| formula | space group | system | functional | remark | result |
|---|---|---|---|---|---|
| Ru | P63/mmc | ordered alloy with Mg on 1 of 16 Ru sites, neutral Ru15Mg cell of symmetry P-6m2, in tension along [0001], other stresses relaxed | DFT (r2SCAN) | run without spin, though a magnetic state lies lower at the highest stress | energy relative to the unstrained structure at 15% tensile strain 274.3 meV per atom; energy relative to the unstrained structure at 17.5% tensile strain 335.7 meV per atom; energy relative to the unstrained structure at 20% tensile strain 394.7 meV per atom |
| α-Al2O3 | R-3c | Y on Al's site next to interstitial O, charge +1, spin 1/2, about C1 symmetry, nucleus: O with 1 O at 1.32 Å, 2 Al at 1.90 to 2.09 Å and 1 Y at 2.44 Å, 1.32 Å from the atom with the most spin | r²SCAN on HSE06 geometries | in a test radical the isotropic part was over 25% off the all-electron value | isotropic hyperfine parameter a for ¹⁷O -34.6 MHz; ¹⁷O dipolar hyperfine coupling T (A∥ = a_iso + 2T) -50.1 MHz |